1. BiSbTe3 [P2/m], P on Sb's site, an ordered alloy, in the growth that favours it most, with chemical potentials relative to the elements of 0 eV for P and -0.33 eV for Sb: r2SCAN+rVV10 with HSE06 band edges (remark: an unsure finite-size correction; not checked against measurements) energy of formation for net charge 0 with the electron chemical potential at the VBM 0.67 eV, E_form (E_F at midgap) 0.67 eV
2. t-zirconia, interstitial Fe, in the growth that favours it most, with chemical potentials relative to the elements of 0 eV for Fe: r2SCAN with HSE06 band edges (remark: a lower state may be missing; not checked against measurements) energy of formation for net charge -1 with the electron chemical potential at the VBM 9.55 eV, energy of formation for net charge -2 with the electron chemical potential at the VBM 14.96 eV
3. orthorhombic MgZnO2 [Pmc2_1], substitutional Mn on the Zn site, an ordered alloy, in the growth that favours it most, with chemical potentials relative to the elements of -0.68 eV for Mn and 0 eV for Zn: r2SCAN with HSE06 band edges (remark: the host itself is unstable; the chemical potentials are unsure; not checked against measurements) energy of formation for net charge +2 with the electron chemical potential at the VBM -2.57 eV, energy of formation for net charge +1 with the electron chemical potential at the VBM -1.68 eV, energy of formation for net charge 0 with the electron chemical potential at the VBM 0.17 eV, E_form (E_F at midgap) 0.17 eV
4. cubic GaAl3P4 [P-43m], interstitial Pd, an ordered alloy, in the growth that favours it most, with chemical potentials relative to the elements of -0.74 eV for Pd: r2SCAN with HSE06 band edges (remark: a lower state may be missing; not checked against measurements) energy of formation for net charge +2 with the electron chemical potential at the VBM 1.41 eV, energy of formation for net charge +1 with the electron chemical potential at the VBM 1.50 eV, energy of formation for net charge 0 with the electron chemical potential at the VBM 1.61 eV, E_form (E_F at midgap) 1.61 eV
5. HfZrO4 (HZO) [Cmmm], substitutional Rh on the Zr site, in the growth that favours it most, with chemical potentials relative to the elements of -0.32 eV for Rh and -8.68 eV for Zr: r2SCAN with HSE06 band edges (remark: an unsure finite-size correction; the host itself is unstable; the chemical potentials are unsure; not checked against measurements) energy of formation for net charge -5 with the electron chemical potential at the VBM 20.70 eV